Simulation summary

bare Mo(110), reaction Ta(NtBu)(NMe2)3 → C10H26N4Ta* + H* (by C-H scission; Ta(NtBu)(NMe2)3 = (tert-butylimido)tris(dimethylamido)tantalum) at a full inhibitor layer of butanethiol (bound by BuSH → C4H9S* + ½ H2; 5.9 per nm²), less one molecule per cell,, 1.54 nm² cell, gas at 10 Pa by transition-state theory on rev-vdW-DF2//r²SCAN+rVV10 (remark: not checked against measurements; from a constrained structure, not a true saddle; with estimated vibrations) => log10 of the reaction probability per impingement at T = 250 °C -39.9
bare TiN(100), reaction [C4H9S]* + RuCpEt(CO)2 → [C4H9S]Ru(C5H5)Et(CO)* + CO (RuCpEt(CO)2 = dicarbonyl(cyclopentadienyl)(ethyl)ruthenium) at a full inhibitor layer of butanethiol (bound by BuSH → C4H9S* + ½ H2; 5.6 per nm²), 1.78 nm² cell, gas at 10 Pa by transition-state theory on rev-vdW-DF2//r²SCAN+rVV10 (remark: not checked against measurements; from a constrained structure, not a true saddle; the reference layer relaxed to a lower form; with estimated vibrations) => log10 of the reaction probability per impingement at T = 250 °C -57.5
amorphous SiO2 film surface with an areal OH density of 4.1/nm², reaction [C4H12NSi]* + Mo(PhEt)2 → [C4H12NSi]Mo(PhEt)* + PhEt (Mo(PhEt)2 = bis(ethylbenzene)molybdenum) at a full inhibitor layer of bis(dimethylamino)dimethylsilane (bound by SiMe2(NMe2)2 + H* → SiC4H12N* + C2H7N; 2.1 per nm²), at a gas pressure of 10 Pa, in a 1.45 nm² simulation cell by transition-state theory on optB88-vdW//r²SCAN+rVV10 (remark: not checked against measurements; from a constrained structure, not a true saddle; one patch of a glass that a learned potential made; the slab has a lower form; with estimated vibrations) => log10 of the reaction probability per impingement at T = 250 °C -15.7
bare WC(0001), W termination, reaction MoF6 → MoF4* + F* + F* (in which further bonds part too), at a gas pressure of 10 Pa, in a 0.88 nm² simulation cell by transition-state theory on r²SCAN+rVV10 (remark: this method missed its lab check on sticking probabilities; a higher saddle may lie on the way; an upper limit; no saddle was found; other bonds change too) => log10 of the reaction probability per impingement at T = 250 °C 0.0